Computed values

DFT-LDA gives neutral iridium on the rhodium site (Ir_Rh) in tetragonal FeIrRhPd in P4mm (32-atom cell, chemical potentials of the pure elements) (remark: doubtful: it includes the strain energy of another functional's geometry) an energy of formation of 0.08 eV.